Relaxed structures from a DFT study of Bi on Mg's site in MgZnO2 (Pmc21)

They can include metastable forms and reference structures, such as a clean host or a free molecule. Learned potentials proposed many of the starting structures, and made any amorphous part.

A periodic cell (BiMg15O32Zn16, charge +1), relaxed in r2SCAN:
64
Lattice="-6.5291 5.614 5.1527 -6.5291 5.614 -5.1527 -6.5291 -5.614 5.1527" pbc="T T T"
Mg -6.529 4.621 -2.429
O -8.201 3.739 -1.99
O -4.856 3.739 -1.989
O -9.819 6.522 -1.969
Mg -9.716 0.971 0.007
Mg -6.531 0.975 -0.001
Mg -3.346 0.971 0.006
Zn -8.194 3.737 -0.014
Zn -4.865 3.737 -0.013
Zn -11.388 3.844 -0.006
Mg -13.058 6.575 0.016
Mg -9.798 6.571 -0.012
Zn -11.377 9.301 -0.003
O -6.53 4.693 0.472
O -8.13 1.881 0.613
O -4.931 1.881 0.613
O -13.059 4.693 0.597
O -9.765 4.732 0.629
O -11.417 7.449 0.599
O -11.263 1.978 0.685
O -13.058 10.135 0.729
Mg -6.529 4.574 2.423
Mg -9.785 -0.949 2.565
Mg -6.529 -0.944 2.588
Mg -3.273 -0.949 2.564
Zn -8.145 1.87 2.593
Zn -4.913 1.869 2.594
Mg -16.342 4.678 2.593
Mg -13.058 4.677 2.569
Mg -9.774 4.678 2.594
Zn -14.691 7.476 2.58
Zn -11.425 7.476 2.58
Zn -14.73 1.906 2.7
Zn -11.388 1.906 2.699
O -13.058 0.936 3.145
O -8.157 -1.867 3.167
O -4.901 -1.866 3.167
O -9.77 0.91 3.181
O -6.53 0.915 3.207
O -14.696 3.803 3.168
O -11.421 3.803 3.168
O -8.139 3.769 3.172
O -4.918 3.768 3.172
O -16.345 6.549 3.198
O -13.058 6.539 3.184
O -9.77 6.549 3.198
Bi -6.534 -4.656 5.1
Zn -8.202 -1.773 5.148
Mg -9.789 0.959 5.138
Zn -14.682 3.803 5.147
Zn -11.436 3.803 5.147
Mg -13.058 0.984 5.164
Zn -8.21 3.688 5.15
O -14.71 1.904 5.658
O -11.406 1.904 5.658
O -16.338 4.723 5.75
O -9.779 4.723 5.749
O -8.335 -3.634 5.844
O -9.824 -0.879 5.781
O -8.17 1.835 5.752
O -13.059 4.729 5.775
Zn -14.757 1.913 7.624
Zn -11.357 1.914 7.624
O -13.056 0.899 7.985

A periodic cell (BiMg15O32Zn16, charge +2, atomic moments summing to 0.9 μB), relaxed in r2SCAN:
64
Lattice="-6.5291 5.614 5.1527 -6.5291 5.614 -5.1527 -6.5291 -5.614 5.1527" pbc="T T T"
Mg -6.53 4.597 -2.441
O -8.198 3.738 -1.986
O -4.861 3.738 -1.986
O -9.814 6.529 -1.971
Bi -13.06 0.936 0.034
Mg -9.7 0.961 -0.01
Mg -6.529 0.983 0.002
Mg -3.358 0.961 -0.01
Zn -8.181 3.745 -0.009
Zn -4.879 3.745 -0.009
Zn -11.395 3.877 -0.029
Mg -13.059 6.576 0.018
Mg -9.791 6.567 -0.006
Zn -11.337 9.274 -0.022
O -6.53 4.728 0.5
O -8.136 1.89 0.614
O -4.923 1.89 0.614
O -13.059 4.689 0.606
O -9.772 4.719 0.622
O -11.415 7.446 0.605
O -11.298 1.964 0.65
O -13.059 10.126 0.688
Mg -6.529 4.587 2.449
Mg -9.79 -0.946 2.567
Mg -6.529 -0.935 2.574
Mg -3.269 -0.946 2.567
Zn -8.139 1.871 2.593
Zn -4.92 1.871 2.593
Mg -13.059 4.68 2.58
Mg -9.777 4.676 2.586
Zn -14.69 7.474 2.587
Zn -11.427 7.474 2.587
Zn -14.749 1.916 2.709
Zn -11.368 1.916 2.708
O -13.058 0.931 3.059
O -8.154 -1.862 3.159
O -4.905 -1.862 3.16
O -9.774 0.915 3.182
O -6.529 0.918 3.208
O -14.697 3.795 3.168
O -11.42 3.795 3.167
O -8.142 3.773 3.169
O -4.917 3.773 3.169
O -16.35 6.544 3.19
O -13.058 6.542 3.187
O -9.767 6.544 3.19
Zn -8.194 -1.737 5.123
Mg -13.059 0.986 5.088
Mg -9.797 0.953 5.147
Zn -8.251 3.66 5.13
Zn -14.677 3.799 5.152
Zn -11.44 3.798 5.152
O -14.686 1.889 5.674
O -11.431 1.889 5.674
O -16.337 4.721 5.75
O -9.78 4.721 5.75
O -8.29 -3.65 5.803
O -9.816 -0.895 5.775
O -8.173 1.832 5.758
O -13.059 4.73 5.763
Zn -14.776 1.928 7.63
Zn -11.341 1.928 7.63
Mg -9.811 -0.938 7.738
O -13.059 0.921 8.177

A periodic cell (BiMg15O32Zn16, charge +3), relaxed in r2SCAN with forces of up to 0.31 eV/Å left:
64
Lattice="-6.5291 5.614 5.1527 -6.5291 5.614 -5.1527 -6.5291 -5.614 5.1527" pbc="T T T"
Mg -6.515 4.545 -2.475
O -8.182 3.749 -1.98
O -4.848 3.75 -1.979
O -9.802 6.541 -1.957
Zn -11.389 3.925 -0.064
Zn -11.282 9.252 -0.06
Mg -9.672 0.957 -0.045
Mg -6.516 1 -0.006
Mg -3.357 0.961 -0.043
Zn -8.157 3.755 0.002
Zn -4.883 3.757 0.004
Mg -13.046 6.583 0.018
Mg -9.772 6.571 0.014
Bi -13.046 0.945 0.246
O -6.52 4.771 0.522
O -8.132 1.899 0.607
O -4.9 1.9 0.605
O -11.31 1.962 0.609
O -13.049 4.683 0.609
O -9.768 4.711 0.61
O -11.403 7.459 0.607
O -13.04 10.157 0.624
Mg -6.512 4.635 2.494
Mg -9.778 -0.935 2.566
Mg -6.516 -0.912 2.558
Mg -3.252 -0.934 2.566
Zn -8.113 1.885 2.582
Zn -4.916 1.875 2.58
Mg -13.047 4.699 2.588
Mg -9.766 4.693 2.569
Zn -14.681 7.484 2.584
Zn -11.411 7.485 2.586
Zn -14.799 1.959 2.713
Zn -11.278 1.967 2.711
O -13.037 0.949 2.787
O -8.134 -1.852 3.141
O -4.895 -1.851 3.142
O -9.751 0.928 3.196
O -6.517 0.932 3.21
O -14.683 3.802 3.18
O -11.406 3.81 3.174
O -8.133 3.787 3.153
O -4.896 3.778 3.153
O -16.343 6.555 3.163
O -13.046 6.564 3.178
O -9.744 6.56 3.166
Mg -13.042 0.997 5.045
Zn -8.177 -1.696 5.088
Zn -8.276 3.649 5.091
Mg -9.787 0.957 5.168
Zn -14.66 3.808 5.17
Zn -11.428 3.82 5.163
O -14.646 1.886 5.682
O -11.44 1.894 5.678
O -16.334 4.731 5.745
O -9.755 4.736 5.747
O -8.244 -3.657 5.764
O -9.796 -0.904 5.764
O -8.158 1.852 5.757
O -13.045 4.745 5.752
Zn -14.734 1.933 7.649
Zn -11.346 1.936 7.647
Mg -9.793 -0.928 7.723
O -13.041 0.942 8.445

A periodic cell (BiMg39O80Zn40, charge +3), relaxed in r2SCAN with forces of up to 0.13 eV/Å left:
160
Lattice="13.0582 0 0 6.5291 5.614 -10.3053 6.5291 11.228 5.1527" pbc="T T T"
Mg 9.818 4.628 -7.722
Mg 13.059 4.646 -7.74
Mg 16.3 4.628 -7.723
Zn 11.465 7.504 -7.72
Zn 14.653 7.505 -7.721
Mg 9.821 10.302 -7.736
Mg 13.057 10.285 -7.749
Mg 16.289 10.303 -7.734
Mg 19.584 10.309 -7.718
Mg 6.53 4.535 -7.561
Zn 8.27 7.532 -7.522
Zn 17.843 7.531 -7.521
O 6.527 6.529 -7.376
O 17.942 9.402 -7.166
O 21.225 9.401 -7.166
O 9.832 6.503 -7.127
O 13.059 6.512 -7.127
O 16.282 6.502 -7.125
O 11.43 9.374 -7.145
O 14.682 9.374 -7.143
O 13.058 12.153 -7.126
O 16.307 12.163 -7.128
O 19.583 12.171 -7.145
O 22.861 12.162 -7.131
Zn 11.447 3.73 -5.181
Zn 14.673 3.723 -5.183
Mg 6.528 6.552 -5.22
Mg 13.058 6.557 -5.154
Mg 13.058 12.151 -5.157
Mg 16.335 12.153 -5.159
Mg 19.586 12.202 -5.174
Mg 22.838 12.151 -5.161
Zn 14.846 14.837 -5.192
Zn 24.329 14.835 -5.197
Zn 17.982 14.972 -5.172
Zn 21.193 14.972 -5.17
Zn 4.855 3.691 -5.145
Zn 8.204 3.693 -5.146
Mg 9.829 6.541 -5.139
Mg 16.284 6.539 -5.137
Zn 11.436 9.345 -5.149
Zn 14.674 9.346 -5.147
Zn 8.166 9.379 -5.142
Zn 17.94 9.378 -5.142
O 6.529 4.676 -4.676
O 8.155 7.455 -4.677
O 17.958 7.455 -4.677
O 9.815 4.667 -4.562
O 13.061 4.677 -4.556
O 16.302 4.664 -4.56
O 11.435 7.462 -4.567
O 14.679 7.463 -4.564
O 9.797 10.291 -4.563
O 16.313 10.293 -4.561
O 19.583 10.316 -4.599
O 11.422 13.043 -4.555
O 14.693 13.046 -4.552
O 17.947 13.101 -4.591
O 21.226 13.099 -4.592
O 19.587 15.949 -4.557
O 13.055 10.297 -4.545
O 13.059 15.76 -4.479
O 16.313 15.938 -4.545
O 22.862 15.936 -4.547
Mg 6.528 4.643 -2.666
Zn 4.92 1.858 -2.596
Zn 8.141 1.853 -2.6
Zn 11.318 1.916 -2.641
Zn 14.807 1.916 -2.641
Mg 9.785 4.663 -2.598
Mg 13.057 4.664 -2.6
Mg 16.327 4.662 -2.595
Zn 8.153 7.476 -2.649
Zn 11.432 7.484 -2.58
Zn 14.676 7.485 -2.577
Zn 17.952 7.475 -2.648
Mg 9.797 10.248 -2.591
Mg 16.317 10.248 -2.589
Mg 13.057 10.255 -2.574
Mg 19.585 10.263 -2.624
Zn 11.412 13.041 -2.565
Zn 14.705 13.04 -2.561
Zn 17.961 13.078 -2.612
Zn 21.216 13.077 -2.613
O 6.525 6.512 -2.062
O 4.9 3.744 -2.032
O 8.156 3.742 -2.034
O 11.43 3.74 -1.981
O 14.682 3.738 -1.979
O 9.778 6.529 -2.013
O 13.054 6.511 -1.965
O 16.329 6.528 -2.011
O 8.151 9.345 -2.042
O 17.962 9.344 -2.042
O 11.425 9.355 -1.989
O 14.689 9.357 -1.988
O 9.772 12.12 -1.992
O 13.057 12.133 -1.973
O 16.346 12.12 -1.992
O 19.588 12.128 -2.015
O 11.386 14.935 -1.988
O 14.732 14.935 -1.989
O 17.97 14.954 -2.002
O 21.206 14.953 -2.003
Mg 6.529 6.585 -0.075
Zn 8.161 9.357 -0.057
Zn 17.96 9.354 -0.056
Mg 19.589 12.167 -0.063
Mg 3.386 0.931 -0.02
Mg 9.676 0.928 -0.022
Mg 6.531 0.977 -0.001
Zn 4.935 3.776 -0.044
Zn 8.129 3.776 -0.045
Zn 11.383 3.932 -0.037
Zn 14.729 3.935 -0.035
Mg 9.77 6.616 -0.037
Mg 13.056 6.611 0.001
Mg 16.344 6.612 -0.036
Zn 11.43 9.356 -0.004
Zn 14.695 9.355 -0.003
Mg 9.787 12.153 -0.033
Mg 13.06 12.154 -0.005
Mg 16.335 12.155 -0.033
Bi 13.059 0.923 0.198
O 1.731 1.937 0.633
O 4.917 1.903 0.592
O 8.147 1.903 0.59
O 11.328 1.938 0.633
O 3.3 4.727 0.588
O 6.531 4.732 0.58
O 9.758 4.73 0.589
O 13.056 4.694 0.601
O 8.139 7.493 0.566
O 11.41 7.47 0.584
O 14.704 7.469 0.585
O 17.976 7.489 0.564
O 9.78 10.296 0.581
O 13.062 10.291 0.606
O 16.343 10.297 0.582
O 19.589 10.318 0.58
O 11.415 13.049 0.582
O 14.705 13.051 0.579
O 17.974 13.065 0.588
O 21.206 13.061 0.589
Zn 4.904 7.462 2.542
Zn 8.15 7.469 2.544
Mg 6.53 10.189 2.512
Mg 9.793 10.263 2.538
Mg 16.325 10.261 2.538
Zn 11.41 7.495 2.572
Zn 14.697 7.496 2.574
Mg 13.058 10.264 2.571
O 8.159 9.375 3.176
O 11.414 9.381 3.16
O 14.703 9.382 3.161
O 17.96 9.372 3.172
O 9.79 12.133 3.191
O 13.06 12.136 3.185
O 16.331 12.133 3.188
O 19.588 12.134 3.269

A periodic cell (BiMg39O80Zn40, charge +1), relaxed in r2SCAN:
160
Lattice="13.0582 0 0 6.5291 5.614 -10.3053 6.5291 11.228 5.1527" pbc="T T T"
Mg 9.796 4.655 -7.718
Mg 13.059 4.664 -7.735
Mg 16.323 4.654 -7.719
Zn 11.44 7.492 -7.706
Zn 14.675 7.489 -7.706
Mg 9.803 10.29 -7.713
Mg 13.056 10.281 -7.726
Mg 16.31 10.289 -7.713
Mg 19.585 10.293 -7.707
Mg 6.53 4.597 -7.608
Zn 8.213 7.509 -7.6
Zn 17.906 7.509 -7.598
O 6.53 6.527 -7.169
O 9.819 6.517 -7.095
O 13.057 6.525 -7.108
O 16.298 6.517 -7.095
O 11.427 9.373 -7.133
O 14.685 9.371 -7.134
O 17.953 9.396 -7.121
O 21.218 9.396 -7.122
O 13.056 12.155 -7.116
O 16.316 12.161 -7.114
O 19.585 12.163 -7.119
O 22.854 12.161 -7.114
Zn 11.429 3.765 -5.178
Zn 14.692 3.765 -5.178
Mg 6.529 6.557 -5.16
Zn 14.748 14.898 -5.156
Zn 24.422 14.897 -5.158
Zn 4.875 3.729 -5.119
Zn 8.184 3.729 -5.118
Mg 9.809 6.561 -5.124
Mg 13.057 6.568 -5.14
Mg 16.306 6.561 -5.124
Zn 8.152 9.366 -5.128
Zn 11.427 9.353 -5.144
Zn 14.68 9.354 -5.145
Zn 17.954 9.366 -5.127
Mg 13.059 12.166 -5.145
Mg 16.335 12.167 -5.143
Mg 19.587 12.192 -5.142
Mg 22.84 12.166 -5.142
Zn 17.959 14.968 -5.142
Zn 21.212 14.967 -5.143
O 6.53 4.685 -4.567
O 8.157 7.464 -4.59
O 14.684 7.474 -4.55
O 17.958 7.464 -4.59
O 9.794 10.299 -4.555
O 16.315 10.299 -4.555
O 11.419 13.054 -4.554
O 14.698 13.054 -4.553
O 17.953 13.094 -4.56
O 21.223 13.094 -4.56
O 19.587 15.931 -4.552
O 9.805 4.692 -4.524
O 13.06 4.691 -4.54
O 16.314 4.693 -4.523
O 11.431 7.473 -4.549
O 13.055 10.303 -4.536
O 19.583 10.319 -4.542
O 16.309 15.937 -4.544
O 22.863 15.936 -4.545
O 13.056 15.731 -4.442
Zn 11.352 1.905 -2.677
Zn 14.769 1.907 -2.677
Zn 4.906 1.868 -2.568
Zn 8.155 1.87 -2.566
Mg 6.528 4.654 -2.582
Mg 9.794 4.664 -2.559
Mg 13.057 4.657 -2.573
Mg 16.321 4.664 -2.558
Zn 8.159 7.475 -2.593
Zn 11.431 7.489 -2.563
Zn 14.68 7.488 -2.565
Zn 17.953 7.475 -2.594
Mg 9.803 10.26 -2.59
Mg 13.058 10.27 -2.565
Mg 16.312 10.261 -2.591
Mg 19.587 10.277 -2.566
Zn 11.431 13.081 -2.565
Zn 14.697 13.081 -2.565
Zn 17.964 13.094 -2.566
Zn 21.224 13.094 -2.566
O 4.894 3.75 -1.984
O 11.429 3.735 -1.968
O 14.686 3.736 -1.968
O 8.162 3.751 -1.983
O 6.527 6.527 -1.987
O 9.793 6.534 -1.97
O 13.056 6.52 -1.956
O 16.32 6.535 -1.971
O 8.169 9.355 -2.024
O 11.428 9.366 -1.975
O 14.687 9.365 -1.976
O 17.946 9.356 -2.025
O 9.799 12.129 -1.991
O 13.063 12.143 -1.959
O 16.328 12.129 -1.991
O 19.593 12.149 -1.973
O 11.401 14.959 -1.955
O 14.717 14.959 -1.955
O 17.959 14.985 -2.005
O 21.217 14.986 -2.005
Mg 3.358 0.958 0.008
Mg 6.529 0.957 0.005
Mg 9.7 0.958 0.009
Bi 13.058 0.968 -0.024
Zn 4.911 3.759 0.009
Zn 8.146 3.762 0.011
Zn 11.379 3.848 0.009
Zn 14.734 3.852 0.01
Mg 6.528 6.586 -0.009
Mg 9.784 6.604 0.002
Mg 13.057 6.586 0.014
Mg 16.332 6.604 0.002
Zn 8.183 9.353 -0.046
Zn 11.431 9.362 0.011
Zn 14.689 9.361 0.011
Zn 17.93 9.354 -0.048
Mg 9.812 12.17 -0.031
Mg 13.061 12.177 0.012
Mg 16.309 12.171 -0.031
Mg 19.59 12.189 0.002
O 19.586 10.286 0.502
O 17.933 13.101 0.524
O 21.247 13.101 0.524
O 4.935 1.883 0.608
O 8.123 1.884 0.608
O 3.298 4.741 0.617
O 6.527 4.722 0.608
O 9.76 4.742 0.618
O 13.056 4.696 0.615
O 8.153 7.494 0.594
O 11.424 7.481 0.601
O 14.691 7.48 0.601
O 17.962 7.495 0.593
O 9.789 10.312 0.604
O 13.059 10.309 0.619
O 16.328 10.313 0.605
O 11.425 13.075 0.603
O 14.696 13.075 0.604
O 1.82 1.977 0.693
O 11.238 1.976 0.695
Mg 6.528 10.192 2.44
Zn 4.895 7.481 2.579
Zn 8.158 7.481 2.579
Zn 11.419 7.495 2.591
Zn 14.692 7.495 2.591
Mg 9.787 10.276 2.572
Mg 13.057 10.271 2.589
Mg 16.327 10.277 2.573
O 19.59 12.131 2.872
O 8.144 9.383 3.173
O 11.415 9.381 3.176
O 14.7 9.381 3.175
O 17.97 9.383 3.172
O 13.059 12.145 3.189
O 9.783 12.15 3.199
O 16.336 12.151 3.2

A periodic cell (BiMg39O80Zn40, charge +2, atomic moments summing to 0.9 μB), relaxed in r2SCAN with forces of up to 0.11 eV/Å left:
160
Lattice="13.0582 0 0 6.5291 5.614 -10.3053 6.5291 11.228 5.1527" pbc="T T T"
Mg 9.805 4.638 -7.721
Mg 13.059 4.648 -7.737
Mg 16.312 4.636 -7.721
Zn 11.451 7.491 -7.709
Zn 14.668 7.487 -7.708
Mg 9.811 10.293 -7.721
Mg 13.058 10.277 -7.733
Mg 16.301 10.293 -7.722
Mg 19.585 10.301 -7.71
Mg 6.529 4.568 -7.592
Zn 8.226 7.514 -7.57
Zn 17.886 7.515 -7.571
O 6.527 6.519 -7.233
O 9.817 6.509 -7.114
O 13.058 6.512 -7.118
O 16.299 6.507 -7.112
O 11.428 9.368 -7.141
O 14.686 9.366 -7.14
O 17.948 9.393 -7.146
O 21.222 9.393 -7.146
O 13.055 12.15 -7.122
O 16.312 12.159 -7.123
O 19.583 12.166 -7.131
O 22.855 12.159 -7.122
Zn 11.437 3.748 -5.179
Zn 14.686 3.747 -5.18
Mg 6.529 6.551 -5.182
Mg 13.057 12.149 -5.153
Mg 16.332 12.153 -5.153
Mg 19.586 12.193 -5.159
Mg 22.84 12.151 -5.153
Zn 14.791 14.859 -5.181
Zn 24.376 14.858 -5.18
Zn 17.962 14.966 -5.154
Zn 21.207 14.968 -5.155
Zn 4.871 3.716 -5.127
Zn 8.191 3.716 -5.127
Mg 9.82 6.548 -5.133
Mg 16.298 6.547 -5.131
Mg 13.059 6.556 -5.147
Zn 11.432 9.345 -5.148
Zn 14.679 9.346 -5.148
Zn 8.159 9.363 -5.137
Zn 17.949 9.363 -5.137
O 6.531 4.678 -4.603
O 8.162 7.455 -4.623
O 11.435 7.465 -4.559
O 14.682 7.465 -4.559
O 17.956 7.456 -4.622
O 9.795 10.288 -4.559
O 16.317 10.289 -4.559
O 19.585 10.312 -4.575
O 11.421 13.041 -4.556
O 14.693 13.042 -4.556
O 17.947 13.091 -4.581
O 21.226 13.092 -4.582
O 19.585 15.931 -4.555
O 9.811 4.677 -4.54
O 13.061 4.679 -4.547
O 16.31 4.676 -4.538
O 13.056 10.292 -4.54
O 13.056 15.73 -4.468
O 16.303 15.932 -4.546
O 22.868 15.932 -4.545
Zn 11.331 1.909 -2.665
Zn 14.787 1.911 -2.667
Zn 4.911 1.86 -2.58
Zn 8.151 1.859 -2.581
Mg 6.529 4.646 -2.61
Mg 9.791 4.66 -2.574
Mg 13.059 4.657 -2.586
Mg 16.327 4.66 -2.572
Zn 8.159 7.465 -2.613
Zn 11.433 7.482 -2.573
Zn 14.679 7.482 -2.573
Zn 17.958 7.465 -2.612
Mg 9.8 10.25 -2.59
Mg 13.059 10.258 -2.57
Mg 16.317 10.25 -2.59
Mg 19.588 10.261 -2.602
Zn 11.422 13.058 -2.566
Zn 14.696 13.06 -2.565
Zn 17.956 13.081 -2.596
Zn 21.222 13.081 -2.596
O 4.897 3.742 -1.999
O 8.162 3.741 -2.002
O 11.432 3.733 -1.973
O 14.685 3.733 -1.972
O 6.53 6.516 -2.01
O 9.791 6.528 -1.985
O 13.057 6.512 -1.96
O 16.324 6.529 -1.986
O 8.161 9.344 -2.032
O 17.957 9.345 -2.032
O 11.427 9.357 -1.983
O 14.69 9.357 -1.983
O 9.785 12.121 -1.994
O 13.059 12.133 -1.967
O 16.333 12.122 -1.994
O 19.589 12.133 -2.013
O 11.396 14.944 -1.97
O 14.721 14.945 -1.97
O 17.962 14.963 -2.004
O 21.213 14.963 -2.004
Zn 8.174 9.353 -0.052
Zn 17.948 9.354 -0.052
Mg 19.59 12.179 -0.056
Mg 3.371 0.937 -0.01
Mg 9.689 0.937 -0.01
Mg 6.53 0.96 0.004
Zn 4.92 3.758 -0.006
Zn 8.138 3.758 -0.011
Zn 11.386 3.888 -0.01
Zn 14.73 3.888 -0.008
Mg 6.53 6.579 -0.032
Mg 9.776 6.603 -0.013
Mg 13.059 6.596 0.01
Mg 16.341 6.603 -0.013
Zn 11.432 9.357 0.004
Zn 14.693 9.357 0.004
Mg 9.8 12.162 -0.034
Mg 13.061 12.167 0.004
Mg 16.323 12.163 -0.035
Bi 13.058 0.936 0.061
O 19.59 10.309 0.539
O 4.924 1.883 0.603
O 8.136 1.884 0.603
O 3.298 4.729 0.607
O 6.53 4.718 0.6
O 9.76 4.729 0.606
O 13.058 4.694 0.612
O 8.146 7.492 0.581
O 11.417 7.473 0.59
O 14.701 7.473 0.591
O 17.971 7.492 0.58
O 9.785 10.304 0.592
O 13.062 10.3 0.611
O 16.337 10.306 0.592
O 11.42 13.063 0.593
O 14.702 13.063 0.592
O 17.959 13.079 0.552
O 21.221 13.079 0.551
O 1.778 1.954 0.656
O 11.282 1.954 0.655
Mg 6.528 10.182 2.47
Zn 4.897 7.467 2.561
Zn 8.153 7.469 2.562
Zn 11.415 7.493 2.579
Zn 14.693 7.493 2.581
Mg 9.792 10.265 2.554
Mg 13.058 10.264 2.579
Mg 16.325 10.264 2.554
O 19.588 12.129 3.06
O 8.151 9.375 3.169
O 11.415 9.377 3.169
O 14.7 9.378 3.169
O 17.965 9.373 3.169
O 9.781 12.137 3.19
O 13.06 12.137 3.188
O 16.337 12.136 3.19

A periodic cell (BiMg39O80Zn40, charge +3), relaxed in r2SCAN:
160
Lattice="13.0582 0 0 6.5291 5.614 -10.3053 6.5291 11.228 5.1527" pbc="T T T"
Mg 13.058 10.292 -7.751
Mg 9.825 4.628 -7.728
Mg 13.06 4.649 -7.736
Mg 16.297 4.629 -7.726
Zn 11.467 7.508 -7.726
Zn 14.648 7.508 -7.727
Mg 9.826 10.316 -7.743
Mg 16.289 10.317 -7.742
Mg 19.587 10.317 -7.723
Mg 6.53 4.511 -7.584
O 6.528 6.534 -7.497
Zn 8.3 7.551 -7.547
Zn 17.814 7.554 -7.549
O 11.429 9.378 -7.151
O 17.944 9.414 -7.167
O 21.229 9.411 -7.168
O 19.587 12.178 -7.151
O 9.836 6.501 -7.127
O 13.058 6.517 -7.128
O 16.28 6.504 -7.127
O 14.687 9.378 -7.15
O 13.059 12.163 -7.136
O 16.308 12.176 -7.137
O 22.865 12.174 -7.138
Zn 4.852 3.699 -5.152
Zn 8.213 3.703 -5.155
Zn 11.449 3.736 -5.175
Zn 14.674 3.729 -5.177
Mg 6.528 6.564 -5.211
Mg 13.059 6.564 -5.157
Zn 11.436 9.352 -5.154
Zn 14.677 9.353 -5.152
Mg 13.059 12.156 -5.168
Mg 16.335 12.159 -5.167
Mg 19.588 12.205 -5.179
Mg 22.842 12.157 -5.169
Zn 14.842 14.84 -5.203
Zn 24.335 14.84 -5.206
Zn 17.987 14.976 -5.174
Zn 21.198 14.975 -5.17
Mg 9.834 6.545 -5.14
Mg 16.281 6.544 -5.14
Zn 8.17 9.391 -5.146
Zn 17.943 9.388 -5.145
O 6.532 4.688 -4.696
O 8.157 7.462 -4.691
O 17.957 7.461 -4.689
O 9.816 4.674 -4.559
O 13.063 4.686 -4.556
O 16.305 4.671 -4.561
O 11.437 7.472 -4.569
O 14.679 7.473 -4.568
O 9.798 10.299 -4.562
O 13.057 10.302 -4.553
O 16.317 10.3 -4.563
O 19.585 10.321 -4.598
O 11.424 13.048 -4.56
O 14.694 13.048 -4.557
O 17.949 13.103 -4.594
O 21.229 13.101 -4.594
O 19.592 15.948 -4.554
O 13.062 15.747 -4.495
O 16.313 15.938 -4.55
O 22.869 15.941 -4.548
Mg 6.53 4.647 -2.677
Zn 4.918 1.861 -2.601
Zn 8.142 1.86 -2.604
Zn 11.335 1.914 -2.623
Zn 14.786 1.914 -2.622
Mg 9.787 4.667 -2.597
Mg 13.059 4.673 -2.601
Mg 16.331 4.666 -2.598
Zn 8.157 7.48 -2.649
Zn 11.435 7.491 -2.582
Zn 14.676 7.49 -2.58
Zn 17.953 7.48 -2.647
Mg 9.794 10.254 -2.589
Mg 13.057 10.261 -2.583
Mg 16.322 10.255 -2.59
Mg 19.586 10.267 -2.623
Zn 11.409 13.04 -2.57
Zn 14.711 13.04 -2.566
Zn 17.964 13.081 -2.613
Zn 21.216 13.079 -2.613
O 6.527 6.516 -2.074
O 4.905 3.749 -2.037
O 8.155 3.748 -2.038
O 11.432 3.748 -1.984
O 14.686 3.748 -1.984
O 9.781 6.536 -2.02
O 13.056 6.52 -1.965
O 16.331 6.535 -2.019
O 8.149 9.347 -2.039
O 17.965 9.346 -2.038
O 11.425 9.364 -1.996
O 14.69 9.364 -1.997
O 9.772 12.125 -1.988
O 13.059 12.14 -1.982
O 16.349 12.126 -1.988
O 19.589 12.13 -2.01
O 11.383 14.937 -1.993
O 14.737 14.939 -1.995
O 17.973 14.954 -1.997
O 21.206 14.953 -1.999
Mg 6.53 6.586 -0.083
Mg 19.589 12.178 -0.057
Mg 3.386 0.931 -0.032
Mg 9.677 0.932 -0.033
Mg 6.532 0.975 -0.006
Zn 4.935 3.774 -0.046
Zn 8.129 3.775 -0.047
Zn 11.385 3.932 -0.04
Zn 14.736 3.931 -0.041
Mg 9.772 6.621 -0.043
Mg 13.059 6.612 0.001
Mg 16.346 6.618 -0.042
Zn 8.155 9.372 -0.048
Zn 11.431 9.366 -0.014
Zn 14.695 9.365 -0.015
Zn 17.965 9.37 -0.047
Mg 9.785 12.164 -0.027
Mg 13.061 12.164 -0.014
Mg 16.337 12.166 -0.027
Bi 13.058 0.927 0.274
O 17.979 7.497 0.55
O 1.748 1.945 0.625
O 4.917 1.902 0.587
O 8.146 1.904 0.587
O 11.312 1.948 0.625
O 3.306 4.734 0.582
O 6.532 4.734 0.577
O 9.757 4.736 0.582
O 13.06 4.691 0.599
O 8.139 7.499 0.551
O 11.413 7.478 0.575
O 14.707 7.477 0.575
O 9.782 10.303 0.578
O 13.063 10.302 0.597
O 16.34 10.306 0.579
O 19.589 10.333 0.6
O 11.419 13.06 0.577
O 14.703 13.063 0.573
O 17.976 13.074 0.6
O 21.204 13.07 0.6
Zn 4.909 7.475 2.527
Zn 8.148 7.478 2.527
Mg 6.531 10.216 2.539
Mg 9.799 10.266 2.535
Mg 16.322 10.266 2.535
Zn 11.413 7.502 2.564
Zn 14.701 7.504 2.565
Mg 13.061 10.271 2.564
O 8.163 9.379 3.166
O 11.421 9.385 3.158
O 14.701 9.386 3.16
O 17.958 9.377 3.164
O 9.79 12.137 3.18
O 13.06 12.143 3.18
O 16.329 12.138 3.178
O 19.587 12.146 3.325
